First-principles data

crystal  symmetry  functional  result
HfTi2C2  R-3m  r2SCAN  colour CIELAB (L*) 72; colour CIELAB (a*) 0.00; colour CIELAB (b*) 1; colour CIELAB (C*) 1
Ta2Ru2SbAs  Pm  r2SCAN  gap slope with pressure -4.7 meV/GPa; theoretical gap slope with log volume 0.92 eV; theoretical least direct gap slope with log volume 0.01 eV; hydrostatic bulk modulus 198 GPa
La₂Ni₃In₅  No. 36  r2SCAN  mean Bader basin volume (La) 22.3 Å³; mean Bader basin volume (Ni) 17.9 Å³; mean Bader basin volume (In) 22.9 Å³
BaLa₂In₃  No. 123  r2SCAN  states at the Fermi level 0.69 per eV per atom